We ran r²SCAN on the neutral point defect Rh_{Ga} in Ga3PdRh2Sc3 (space group P31m) (simulation box of 27 atoms) and found that its DOS near EF (about ±0.4 eV) is 0.587 states/eV per atom.
When Hf3Si2 (space group P4/mbm) is calculated with HSE03, the DOS near EF (about ±0.4 eV) is 0.557 states/eV per atom.
We ran DFT-LDA on Cu4MnZr (space group F-43m) and found that its DOS near EF (about ±0.4 eV) is 0.991 states/eV per atom, its spin polarization near EF is -54.59 %, its Hill shear modulus is 63.67 GPa, its Young's modulus (Voigt–Reuss–Hill average) is 168.9 GPa, its c11 is 240.6 GPa and its c12 is 122.6 GPa.
When NOZr3 (space group R-3) is calculated with DFT-LDA, the DOS near EF (about ±0.4 eV) is 0.455 states/eV per atom.
We ran GGA-PBEsol on the point defect In_{Sn} (site 1 of 3) in Ir5Sn7 (space group I4mm) (site fraction 1/21) and found that its DOS near EF (about ±0.4 eV) is 0.401 states/eV per atom.
When Ta substituting for Nb (7-fold site) in Nb3B4 (space group C2/m) (1 in 15) is calculated with vdW-DF2, the DOS near EF (about ±0.4 eV) is 0.307 states/eV per atom.
We ran HSEsol on the point defect Ta_{Zr} (site 1 of 2) in S8SnZr4 (space group R-3m) (site fraction 1/8) and found that its DOS near EF (about ±0.4 eV) is 0.304 states/eV per atom.
We ran GGA-PBEsol on FeLa2MgSe6 (space group R-3) and found that its DOS near EF (about ±0.4 eV) is 0.529 states/eV per atom, its spin polarization near EF is -56.85 % and its largest on-site spin moment is 1.331 μB.
We ran DFT-LDA on Cr4Mo5 (space group I4/mmm) and found that its DOS near EF (about ±0.4 eV) is 0.843 states/eV per atom.
When Al2CoLaMg (space group P4/mmm) is calculated with DFT-LDA (remark: doubtful: the average over energy may be far from the value at the Fermi level itself, and can even change the other way), the DOS near EF (about ±0.4 eV) is 0.441 states/eV per atom.
When CuGaSi2Sr (space group I-4m2) is calculated with r²SCAN, the DOS near EF (about ±0.4 eV) is 0.186 states/eV per atom.
When Co2GaGe2 (space group P-3m1) is calculated with GGA-PBEsol, the DOS near EF (about ±0.4 eV) is 0.405 states/eV per atom.